* WC-type tantalum mononitride, neutral interstitial nitrogen, supercell of 36 atoms, under nitrogen-rich conditions: PET-OMAD-S (machine-learned potential) defect formation energy 3.89 eV
* hexagonal AgAl (P-6m2, No. 187), neutral antisite aluminum on the silver sublattice, supercell of 36 atoms, under aluminum-rich conditions: DFT (PBEsol) defect formation energy 0.66 eV